Simulation summary

PBEsol on HSE06 geometries predicts that F on N's site next to Mn on Ga's site in wurtzite GaN (P63mc) (charge +1, spin 5/2, about Cs symmetry, nucleus: Ga with 4 N at 1.90 to 1.97 Å, 3.2 Å from the atom with the most spin, mean of 2 alike) (remark: the isotropic part lacks core polarization) has a ⁶⁹Ga isotropic hyperfine coupling of 15.1 MHz and a Ga-69 dipolar hyperfine constant A_dip (A∥ = A_iso + 2A_dip) of 0.82 MHz.